AlLuSe8Ta2 in Cm
functional: DFT-PBE
direction-averaged hole mass mh (harmonic mean): 0.534 m_e

Ti3Co3Ge2Si in P-62m, +1% biaxial strain in the (0001) plane
functional: SCAN
remark: doubtful: the average over energy may be far from the value at the Fermi level itself, and can even change the other way
density of states within about 0.2 eV of the Fermi energy: 0.529 states/eV per atom

boron nitride in P-6m2
functional: SevenNet-l3i5 (machine-learned potential)
remark: doubtful: it includes the strain energy of another functional's geometry
energy per atom referenced to the P63/mmc structure: 4.48 meV per atom

Ag3Cu3Sn2 in Amm2, -1.6% biaxial strain in the (001) plane
functional: PET-OMat-S (machine-learned potential)
strain energy per atom: 2.244 meV per atom
average in-plane normal stress (+ tensile, − compressive): -1.311 GPa

ordered Ge0.2Si0.8 in R3m, +2% strain along [0001], no Poisson relaxation
functional: GFN1-xTB (tight binding)
strain energy per atom: 4.158 meV per atom
uniaxial normal stress (compression negative): 2.910 GPa

B2 RhZr
functional: DFT-r2SCAN
K0: 175 GPa

ordered TaW0.5Mo0.5C2 in Amm2, biaxial ε∥ = +3%, (010) plane
functional: DFT-PBEsol
density of states within about 0.2 eV of the Fermi energy: 0.623 states/eV per atom
strain energy per atom: 42.19 meV per atom
average in-plane normal stress (+ tensile, − compressive): 19.83 GPa

Ca5CdO6 in Cm, -1.5% uniaxial strain along [100]
functional: DFT-PBEsol
remark: doubtful
direction-averaged hole mass mh (harmonic mean): 2.063 m_e

GaBNP in P-6m2
functional: PBE+D3(BJ)
direction-averaged hole mass mh (harmonic mean): 0.242 m_e

HfNiSi2 in P4/mmm
functional: MACE-MPA-0 (machine-learned potential)
isotropic shear modulus μ (Hill approximation): 56.81 GPa
aggregate Young's modulus Y (VRH): 153.8 GPa
C11: 206.6 GPa
C12: 154.9 GPa
C13: 145.0 GPa
C33: 282.6 GPa

hafnium(IV) chloride in P2/c
functional: PBE+D3(BJ)
remark: doubtful
direction-averaged hole mass mh (harmonic mean): 1.782 m_e

SnSi4Ge5 in R3m, +1% biaxial strain in the (11-20) plane
functional: GFN1-xTB (tight binding)
remark: doubtful: the k-mesh, or the interpolation on it, may be too coarse
density of states within about 0.2 eV of the Fermi energy: 0.066 states/eV per atom

BiPPb2S6 in C2/m
functional: DFT-PBE
formation energy: -0.12 eV atom⁻¹

Ti2NbCN2 in Amm2, +1% biaxial strain in the (100) plane
functional: DFT-r2SCAN
density of states within about 0.4 eV of the Fermi energy: 0.378 states/eV per atom
strain energy per atom: 4.081 meV per atom
average in-plane normal stress (+ tensile, − compressive): 6.709 GPa

Mg2CdAsCl3 in P4/mmm
functional: PET-OMAD-S (machine-learned potential)
isotropic shear modulus μ (Hill approximation): 29.67 GPa
aggregate Young's modulus Y (VRH): 75.26 GPa
C11: 96.92 GPa
C12: 22.76 GPa
C13: 33.96 GPa
C33: 116.9 GPa

ordered PtGe0.5Si0.5 in P2_1/m
functional: DFT-PBEsol
mean atomic volume: 15.6 Å^3/atom

Ni4Sc2Si7Zr2 in I4/mmm
functional: DFT-PBE
mean atomic volume: 14.3 Å^3/atom

P4S3Se3 in Cm, -1.2% biaxial strain in the (001) plane
functional: RPBE+D3
remark: doubtful
density of states within about 0.2 eV of the Fermi energy: 0.081 states/eV per atom

AsGa3InN3 in Cm
functional: DFT (LDA)
formation energy: -0.27 eV atom⁻¹

AlAsMg10 in Amm2, -2.4% uniaxial deformation along [010]
functional: DFT-PBEsol
mean atomic volume: 20.9 Å^3/atom

HfNbO8Zr2 in I-42m
functional: optB88-vdW
remark: doubtful: it includes the strain energy of another functional's geometry
formation energy: -3.49 eV atom⁻¹

ordered Ga0.5Al0.5P in P3m1, +0.8% uniaxial deformation along [0001]
functional: BLYP
mean atomic volume: 22.3 Å^3/atom

CoNiPd in P3m1
functional: MACE-MPA-0 (machine-learned potential)
K0: 188 GPa

alpha-lithium aluminium oxide, under biaxial strain of +1% in the (11-20) plane, other dimensions fixed
functional: DFT (LDA)
static dielectric constant ε0: 11.6